Crystal, Space group, Method, E_f [eV per atom]
SrCa5Ag6, No. 10, r2SCAN, -0.26
NaTlIn2I4, P2/m, r2SCAN+rVV10, -0.76
NaRa4Sb3O12, Im-3m, r2SCAN, -2.29
Sr3Rh2Au2Ge4, No. 71, r2SCAN, -0.79
CaNiAs2, No. 139, r2SCAN, -0.75
TlPdF6, P-1, r2SCAN, -1.70
TlAgSeCl6, P312, r2SCAN+rVV10, -0.66
LaNi3Ge2, No. 194, r2SCAN, -0.58